Calculated properties

Calculations on a 2D sheet of AlIn7Ga4Te2Se10 with PBEsol yield an energy of mixing from In4Ga2TeSe5 and Al4Ga2TeSe5 as such sheets of 0.225 meV/atom. Calculations on a 2D sheet of Al3InGa2TeSe5 with HSE06 (remark: doubtful: it includes the strain energy of another functional's geometry) yield an energy of mixing from In4Ga2TeSe5 and Al4Ga2TeSe5 as such sheets of -2.076 meV/atom. With PET-OMat-S (machine-learned potential), we obtain for a 2D sheet of Al5In3Ga4Te2Se10 an energy of mixing from In4Ga2TeSe5 and Al4Ga2TeSe5 as such sheets of -0.974 meV/atom.